At the LDA level, AlRbBr<sub>3</sub>Cl<sub>3</sub> [P1] (remark: doubtful: it includes the strain energy of another functional's geometry) shows a mixing enthalpy with respect to P1 RbAlBr<sub>6</sub> and P1 RbAlCl<sub>6</sub> of 6.918 meV atom⁻¹.
According to r2SCAN+D3(BJ)-ATM, AlRbBr<sub>5</sub>Cl [P1] (remark: doubtful: it includes the strain energy of another functional's geometry) has a mixing enthalpy with respect to P1 RbAlBr<sub>6</sub> and P1 RbAlCl<sub>6</sub> of -23.52 meV atom⁻¹.